Simulation summary

We ran PBE+D3(BJ) on a 2D form of indium monotelluride (P6$_3$/mmc) (1 ML) and found that its ⟨d$_{NN}$⟩ is 2.825 Å, its thickness excluding van der Waals radii is 5.604 Å and its a is 4.314 Å. We ran SevenNet-l3i5 (machine-learned potential) on a neutral Ti vacancy in ordered Hf$_{0.5}$Ti$_{0.5}$B (P2$_1$/m) (32-atom supercell, referenced to the pure elements) and found that its ΔE$_f$ is 4.11 eV. We ran PET-OMAD-S (machine-learned potential) on a (10$\bar{1}$0)-oriented surface of wurtzite indium(III) nitride (P6$_3$mc) (12.3 Å thin film) and found that its surface formation energy is 1.33 J m-2. When a 2D form of ZrSeS$_2$ (Pm) (1 ML) is calculated with PET-OMAD-S+D3(BJ) (machine-learned potential), the enthalpy of formation is -1.22 eV/atom. When W$_2$MoN$_3$ (Cm) is calculated with r2SCAN+D3(BJ)-ATM (remark: doubtful: it includes the strain energy of another functional's geometry), the enthalpy of formation is -0.29 eV/atom. When a neutral C vacancy (4-fold site) in PbSi$_4$C$_5$ (I$\bar{4}$) (supercell of 30 atoms) is calculated with PBEsol (remark: doubtful: the moment doesn't fit the electron count, so bands are partly filled on this k-mesh), the net spin magnetisation per cell is 1.25 μB and the largest atomic spin magnetic moment is 0.074 μB. When Ti$_3$Co$_3$GeSi$_2$ (P$\bar{6}$) is calculated with PBE, the volume per atom is 13.2 A^3/atom. When a S-for-As substitution (site 3 of 3) in ordered GaAs$_{0.5}$Sb$_{0.5}$ (P3m1) (site fraction 1/9) is calculated with PBEsol (remark: doubtful), the substitution energy is 0.11 eV.